the TiCl₄/SiH₃Cl thermal ALD process for TiSi₂ on Si-terminated TiSi₂(111) (C54 phase) (doses: 10 Pa for 2 s then 100 Pa for 10 s, with 5 s purges) was studied in a mean-field microkinetic model on optB88-vdW//rev-vdW-DF2 (worse than guessing on published processes) (remark: this model missed its lab check; some by-products' volatility is assumed; saturation is unsure, as dense layers rebuild the surface; no growth of TiSi2; that may be false, as this functional puts deposition too far uphill), where its net Si deposition per ALD cycle at 100 °C equals 0.00 atoms/nm², its net Ti deposition per ALD cycle at 100 °C equals 0.00 atoms/nm², its net Si deposition per ALD cycle at 200 °C equals 0.00 atoms/nm² and its net Ti deposition per ALD cycle at 200 °C equals 0.00 atoms/nm².